Simulation summary

Compound & Case & Theory & Remark & Energy of segregation from the most favorable bulk Rh site (negative for exothermic segregation) [eV] \\
\hline
O interstitial at the asymmetric Σ75 (3 $\bar{4}$ 0)/(2 $\bar{1}$1 10) grain boundary in fcc Rh (misorientation 52.2°) & site ranked 148 of 164 by stability with a machine-learned interatomic potential (1 = most stable), 0.92 solute atoms/nm² & DFT-r2SCAN & not checked against measurements & -0.06 \\